| Formula | Space group | Theory | Volume [Å³ per atom] |
|---|---|---|---|
| Al5BiAs2Se3 | Pmm2, No. 25 | LDA | 24.7 |